{"compound": "YScAl₃N₅", "space_group": "Imm2, No. 44", "method": "DFT-PBE", "remark": "doubtful: the cell and its end members may not have kept one structure", "alloy formation enthalpy from the Immm parent compounds YSc₄N₅ and YAl₄N₅ [meV per atom]": 71.79}